First-principles data

Within r2SCAN, Zr (P63/mmc) (in shear on (0001) along [1-100], other stresses relaxed) is found to have a strain energy at 17.5% shear strain of 61.0 meV per atom, a strain energy at 19.2% shear strain of 70.7 meV per atom and a strain energy at 21% shear strain of 79.8 meV per atom.

The band of the O-H stretch of weakly hydrogen-bonded OH bonded to Si (the lower in wavenumber of 2 such; one mode per cell) at the reacting site after the step La-O-H* + HfCl4 → La-O-HfCl3* + HCl (earlier: LaCp3 binds at O-H and loses Cp as CpH, then H2O replaces the grafted group's Cp with OH, releasing CpH (twice)) on (101)-oriented alpha-cristobalite SiO2 with 4.9 Q3 Si-OH surface sites per nm² (1.6 nm² cell) was studied in r2SCAN+rVV10 (remark: such values missed their lab check in r2SCAN+rVV10; the product may have lower forms; rough for a hydrogen-bonded group), where its fundamental frequency in the Morse oscillator model equals 3489 cm⁻¹.

Within PBEsol + non-self-consistent spin-orbit coupling on rescaled r2SCAN geometries, a free-standing 2.97 nm thick (111) film of TaC (Fm-3m) (23 atomic layers, both faces Ta-terminated, 300 K, current along [1-21]) (remark: not checked against measurements) is found to have a ballistic conductance per unit width at E − EF = -0.2 eV of 22.1 G₀/nm, a ballistic conductance per unit width at E − EF = -0.1 eV of 21.7 G₀/nm, a ballistic conductance per unit width at E − EF = +0.1 eV of 19.7 G₀/nm and a ballistic conductance per unit width at E − EF = +0.2 eV of 22.7 G₀/nm.

A surface F atom (bonded to Hf, and to Mg of the adsorbate; 0.1 Å above the adsorbate-free surface's top heavy atom) beside intact adsorbed MgCp2 on fluorinated monoclinic HfO2(-111), with 18.3 F per nm² (coverage 0.76 per nm²) was studied in r2SCAN+rVV10 (remark: the surface is metastable, as it has a lower form; partly dissociated, with a bond stretched by over 18%; a bond of the surface opens), where its internuclear distance of the fluorine-hafnium bond equals 2.03 Å and its length of the F-Mg bond to the adsorbed species equals 1.92 Å.

The ligand transfer F* + Sn(acac)2 → acac* + SnF(acac), which hands acac to a top Al atom (originally bonded to 5 F) on α-AlF3(01-12) at the pentacoordinated surface site (1.92 nm² cell) was studied in RPBE//r2SCAN+rVV10 (remark: r2SCAN+rVV10 missed its lab check on barriers; a higher saddle may lie on the way; a lower path may exist; a more strongly bound state lies off this path; the saddle covers only a later part of the step; the saddle may be that of another motion), where its effective barrier including desorption, defined as the largest rise from any state to a later state equals 0.61 eV.

Within r2SCAN+rVV10//rev-vdW-DF2, the dissociation of adsorbed Ta(CH3)2(NH)Cl2 to adsorbed Ta(CH3)2Cl2 and NH on N-terminated ε-TaN(10-11) (remark: the same calculation in rev-vdW-DF2 missed its lab check; the barrier may be far too high, as the path may not begin at the reactant's lowest pose; only an estimate, as no saddle converged) is found to have an activation energy (Ea) relative to the adsorbed reactant state of 0.77 eV.

He trapped at a vacancy in W (Pm-3n) (the lowest of the inequivalent W sites, He next to 14 W, including the vacancy's formation, He taken from He gas) was studied in r2SCAN (remark: not checked against measurements), where its solution energy without ZPE correction equals 5.56 eV and its E_sol (with ZPE) equals 5.64 eV.

Within LAK on r2SCAN geometries, a Ga atom (bonded to 4 O; 3.43 Å from the defect) at an O vacancy holding two H (charge +2; as one H on metal and a hydroxyl; the missing O was bonded to 3 Ga; nearest metals Ga at 1.8 Å, Ga at 1.8 Å, Ga at 2.5 Å, Ga at 3.3 Å and Ga at 3.4 Å) in amorphous Ga-Zn mixed oxide with a molar Ga-to-Zn ratio of 5:1 (remark: such values missed their lab check; a learned potential made the glass; the sign means little, as η is near 1) is found to have a ⁷¹Ga C_Q of 16.7 MHz.

Nickel substituting for titanium (NiTi) in anatase titanium dioxide (I41/amd) (charge -1, spin 1/2, about D2d symmetry, nucleus: Ni with 6 O at 1.85 to 1.99 Å, part of the defect and with the most spin) was studied in HSE06, where its spin density integrated over the atom's Voronoi cell equals 0.928 electrons, its s-orbital spin population in the atom's PAW sphere equals 0.002 electrons, its l = 1 component of the spin population in the atom's PAW sphere equals 0.002 electrons and its integrated d spin density inside the atomic PAW sphere equals 0.916 electrons.

Interstitial sulfur diffusion in niobium trialuminide (I4/mmm) (in the fastest direction, nearly isotropic, under 1 bar of S2, as if the solution stayed dilute and no compound formed) was studied in r2SCAN+rVV10 + harmonic transition-state theory on rescaled r2SCAN geometries and vibrations (remark: not checked against measurements; reaching this path from the most stable site may cost more), where its log10 P (permeability in atoms/m/s, T = 100 °C) equals -39.1, its log10 P (permeability in atoms/m/s, T = 400 °C) equals -13.9 and its log10 P (permeability in atoms/m/s, T = 800 °C) equals -2.0.

Within RPBE//rev-vdW-DF2, the surface reaction H2(ad) → 2 H(ad) on Ir(111) with coadsorbed NH (7.8 nm⁻²) (1.03 nm² cell) (remark: the layer has a lower arrangement that the search missed; the barrier may be too high, as the path starts above the reactants' lowest state; counts from the reactant's rearranged layer; the top may be too high, as its layer is in a higher form than the reactant's; the saddle is mainly another motion than the bond's breaking) is found to have an apparent activation energy relative to the gas-phase reactant of 0.60 eV.

A C atom (in C12H33HfN4; bonded to 3 H and N; C-N 1.48 Å) of reacted Hf(NEtMe)4 (turned into C12H33HfN4 (with H from the slab, on O)) on β-Si3N4(0001) with 6.0 OH and 6.0 NH per nm² (coverage 0.67 per nm²) was studied in r2SCAN+rVV10 (remark: the surface is metastable, as it has a lower form; other products may be lower), where its internuclear distance of the carbon-hydrogen bond equals 1.09 Å and its height above the topmost non-hydrogen atom of the adsorbate-free surface equals 1.9 Å.

The aluminum–hafnium complex (AlZr–HfZr) in monoclinic zirconia (P21/c) (charge 0, spin 1/2, about C1 symmetry, nucleus: Al with 6 O at 1.85 to 2.11 Å, part of the defect, 2.11 Å from the atom with the most spin) was studied in DD-PBE0 on HSE06 geometries (remark: a lower, rearranged state exists; the isotropic part lacks core polarization), where its ²⁷Al Fermi contact coupling A_iso equals -14.9 MHz and its b(²⁷Al) = (A∥ − A_iso)/2 equals 0.84 MHz.

The ligand transfer F* + TiCl4 → Cl* + TiFCl3, which hands Cl to the added Zn atom (originally bonded to 5 F) on ZnF2(110) with one added ZnF2 unit (1.65 nm² cell) was studied in HSE06-D3(BJ)//r2SCAN+rVV10 (remark: r2SCAN+rVV10 missed its lab check on barriers; a higher saddle may lie on the way; a lower path may exist; the saddle may be that of another motion), where its Ea from the adsorbed state equals 0.41 eV, its transition-state energy vs. reactants at infinite separation equals -1.33 eV and its reverse activation energy from the adsorbed products equals 0.04 eV.

Within HSE06 + one-dimensional multiphonon theory, a boron interstitial (B(i)) in c-boron nitride (net spin 1 μB at charge 0 and 0 μB at charge -1) (remark: such values missed their lab check badly, and real capture can be far faster) is found to have an electron capture cross-section σn at room temperature via direct multiphonon emission, defect charge q = 0 before capture of 7.4e-19 cm², an electron capture cross-section σn at 150 K via direct multiphonon emission, defect charge q = 0 before capture of 1e-18 cm², an electron capture cross-section σn at 450 K via direct multiphonon emission, defect charge q = 0 before capture of 6.6e-19 cm², a Cn (300 K, direct multiphonon capture, defect charge q = 0 before capture) of 1.4e-11 cm³/s and an Eσ for electron capture near 300 K, initial charge state q = 0 of -0.01 eV.

An O atom (bonded to 3 In and 1 Zn; to 2 In and 1 Zn without the defect; 3.22 Å from the defect) at interstitial H (charge -1; as H on metal; nearest metals Zn at 1.7 Å, Zn at 1.8 Å, Zn at 2.8 Å, Zn at 3.1 Å and In at 3.5 Å) in amorphous In-Zn oxide (In:Zn = 1:1) was studied in r2SCAN (remark: not checked against measurements; a learned potential made the glass; usually not the lowest form at this charge; without the cell's charged background, about 0.2 eV higher per unit of positive charge; with the core hole its sign may differ), where its O 1s binding energy shift in the initial-state approximation, relative to the O mean in the pristine film equals 0.26 eV and its initial-state O 1s core-level binding energy shift relative to the same atom in the defect-free structure equals 0.19 eV.